DFT results

Compound & Case & Method & Distance between Ba and its nearest neighbor Se in the -2 charge state [Å] & off-centre displacement of the Ba atom at charge -2 [Å] \\
\hline
2H-molybdenum diselenide & barium dopant on a molybdenum site (BaMo) & DD-RSH-CAM & 2.89 & 0.02 \\